Calculated properties

Within vdW-DF3-opt2, rhombohedral Sc₂PI₂ (space group R3̄m) is found to have an energy of formation of -1.5 eV per atom.